r2SCAN run on SrLa2Al2Ge4 (Cm) finished: mean distance from Sr to its nearest neighbour = 3.084 Å, mean distance from La to its nearest neighbour = 3.148 Å